DFT results

1. Rh2ZnIn in P4/mmm: hybrid DFT (HSE06) minimum optical phonon frequency ω_min at the Γ point (imaginary modes negative) 135.6 cm^-1
2. Mg6Se5S in No. 189: HLE16 electron effective mass 0.20 mₑ
3. SnW4S3Se7 in No. 156: HSE12s calculated E_gap 0.00 eV
4. SrFeIrP2 in No. 119: MACE-MPA-0 (machine-learned potential) G_VRH 32.90 GPa, Hill-averaged Young's modulus 87.32 GPa, second-order elastic constant C11 177.8 GPa, second-order elastic constant C12 47.03 GPa, second-order elastic constant C13 60.35 GPa, second-order elastic constant C33 94.97 GPa
5. Ca2MgS3 in No. 9: HSEsol calculated minimum vertical band gap 4.432 eV
6. BaAg2GeSSe3 in No. 1, +1% [100] uniaxial strain: DFT (r2SCAN) average volume per atom 26.4 Å3/atom
7. CsInW2O8 in P-3m1: PET-OMat-S (machine-learned potential) (remark: without LO-TO splitting) highest Γ-point phonon frequency 954 cm^-1
8. ordered Ta0.5Nb0.5P in No. 25, +1.5% biaxial (010) strain at constant perpendicular cell length: DFT (r2SCAN) density of states within about 0.2 eV of the Fermi energy 0.104 states/eV per atom, strain energy E_s 9.902 meV per atom, average in-plane stress (σ_xx + σ_yy)/2 (tensile > 0) 6.446 GPa
9. Zr2PtPd in No. 65: DFT (r2SCAN) E_form -0.82 eV per atom
10. Na2SnBr4 in No. 65: MACE-MPA-0 (machine-learned potential) bulk modulus B 12 GPa
11. Li3Ga in No. 225: hybrid DFT (HSE06) density of states within about 0.2 eV of the Fermi energy 0.341 states/eV per atom, mean magnitude of the group velocity on the Fermi surface 9.504 10⁵ m/s
12. Mg2CdHgTe4 in P3m1: DFT (r2SCAN) (remark: without LO-TO splitting) highest Γ-point phonon frequency 266 cm^-1
13. HfSn2S6 in R-3, at 1 GPa: optB86b-vdW average volume per atom 22.3 Å3/atom
14. HgPt3Al8 in No. 221: DFT (LDA) bulk modulus B 126 GPa
15. ScTe in No. 129: DFT (r2SCAN) E_form -1.30 eV per atom
16. AlMoPt6 in No. 123: DFT (r2SCAN) average volume per atom 15.0 Å3/atom
17. BaGa2SiN4 in No. 121: DFT (r2SCAN) density 5.783 g/cm3, average nearest-neighbor distance 1.930 Å, a 5.149 Å, unit-cell edge length c 7.818 Å, average distance from the Ba site to its 4 nearest neighbors 2.537 Å
18. Cu2SnS3 in No. 44, at a pressure of 6 GPa: DFT (r2SCAN) longest center-to-vertex distance in the Cu coordination polyhedron 2.261 Å, volume strain ε_V -6.572 %
19. Sr2TaNbO7 in No. 8: DFT (r2SCAN) a 6.892 Å, unit-cell parameter b 10.31 Å, unit-cell edge length c 5.641 Å, density 4.752 g/cm3, average nearest-neighbor distance 1.965 Å, ∠(a, c) of the conventional cell 102.1 deg
20. 3R-InSe: r²SCAN+rVV10 average volume per atom 29.5 Å3/atom
21. NbRhAu in No. 107: PET-OMat-S (machine-learned potential) (remark: doubtful: the cell is unstable against strain in DFT) G_VRH 47.27 GPa, Hill-averaged Young's modulus 130.6 GPa, second-order elastic constant C11 226.2 GPa, second-order elastic constant C12 215.1 GPa, second-order elastic constant C13 126.2 GPa, second-order elastic constant C33 263.8 GPa
22. TaNi2B2 in No. 139, at the lattice parameters of HfNi2B2: DFT (r2SCAN) c-axis resistivity scaling figure of merit (ρ_0λ) 5.344 10⁻¹⁶ Ω m²
23. Ge3Se in No. 63: DFT-PBEsol minimum optical phonon frequency ω_min at the Γ point (imaginary modes negative) 45.21 cm^-1
24. Ba2LaNbO6 in No. 148: DFT (r2SCAN) (remark: without LO-TO splitting) highest Γ-point phonon frequency 765 cm^-1
25. ordered Sn0.25Si0.75 in No. 160: rev-vdW-DF2 calculated E_gap 0.00 eV
26. rock-salt HfC, (111)-plane biaxial strain: +2%: LDA+SOC density of states within about 0.2 eV of the Fermi energy 0.147 states/eV per atom
27. ZrZnIn2 in P4/mmm, at 1.5 GPa: DFT (r2SCAN) minimum optical phonon frequency ω_min at the Γ point (imaginary modes negative) 110.7 cm^-1
28. MgVO2 in No. 12, -1% [100] uniaxial strain: hybrid DFT (HSE06) a 5.047 Å, unit-cell parameter b 3.029 Å, unit-cell edge length c 5.281 Å, density 4.668 g/cm3, average nearest-neighbor distance 2.080 Å, shortest Mg nearest-neighbour distance 2.057 Å
29. SrBe2PAs in No. 107: WC+SOC electron effective mass 0.61 mₑ
30. NiPt3Au4 in R-3m: MACE-MPA-0 (machine-learned potential) average volume per atom 16.3 Å3/atom
31. RbCaCO3F in P-6m2: DFT (r2SCAN) density 3.245 g/cm3, average nearest-neighbor distance 1.794 Å, a 5.136 Å, unit-cell edge length c 4.581 Å, average distance from the Ca site to its 8 nearest neighbors 2.504 Å
32. Hg3Mn3Se4Te2 in No. 156: hybrid DFT (HSE06) (remark: not the ground state; doubtful: it includes the strain energy of another functional's geometry) E_form -0.58 eV per atom